First-principles data

formula & case & theory & remark & result \\
\hline
N_O point defect close to the interface of amorphous HfO$_{2}$ on amorphous InGa$_{3}$Zn$_{2}$O$_{8}$ & 0.1 Å into the amorphous InGa3Zn2O8 from interface 1, at a site bonded to 2 Hf + 1 In & HSE & one site in one model; one charge is only metastable; the glass itself may hold the carrier; includes a wider rearrangement of the stack; not converged with the cell's size; this method missed its lab check & transition level above valence band of amorphous HfO2 (+2/-1) 2.37 eV; transition level below conduction band of amorphous HfO2 (+2/-1) 3.18 eV \\
Sc_Hf point defect close to the interface of amorphous HfO$_{2}$ on amorphous SiO$_{2}$ & 0.0 Å into the amorphous HfO2 from interface 2, at a site bonded to 7 O & HSE & one site in one model; a metastable level; the glass itself may hold the carrier; this method missed its lab check & transition level above valence band of amorphous HfO2 (0/-1) 0.57 eV; transition level below conduction band of amorphous HfO2 (0/-1) 4.98 eV; transition level above valence band of amorphous SiO2 (0/-1) 1.04 eV; transition level below conduction band of amorphous SiO2 (0/-1) 6.43 eV \\
V_O with added N near the a-HfO$_{2}$/a-Al$_{2}$O$_{3}$ interface & 0.1 Å into the amorphous Al2O3 from interface 1 & HISS & one site in one model; a metastable level in HSE06; the defect moves or rebonds away from this site; includes a wider rearrangement of the stack; an unsure charge correction; its depth differs with its charge; the same calculation in HSE06 missed its lab check & transition level above valence band of amorphous HfO2 (+4/+3) 2.26 eV \\
a Si vacancy near the interface of HfO2 on Si(001) & 4.6 Å into the Si from interface 2, the lower (001) face of Si against HfO2, at a site bonded to 4 Si & HSE & one site in one model; a nearby site is lower; a lower state of another sort isn't counted; the defect moves or rebonds away from this site; not converged with the cell's size; this method missed its lab check & transition level above valence band of amorphous HfO2 (-1/-2) 3.79 eV; transition level below conduction band of amorphous HfO2 (-1/-2) 1.76 eV \\